Crystal & Space group & Method & Calculated band gap [eV] \\
\hline
rhombohedral LuGaAl6O12 & R3 & DFT (PBE) & 4.6 \\